DFT results

Q: What does DD-RSH-CAM give for fluorite-type SrF2 ([001], [110] shear strain component = +1.5%)?
A: The computed bandgap is 12.90 eV.

Task: estimate the PBEsol+D3 result for AgInGeTe4 in I-4 (remark: doubtful: the gap is so narrow that the bands may be inverted).
Answer: harmonic average of the effective mass of holes over crystal directions 0.093 m0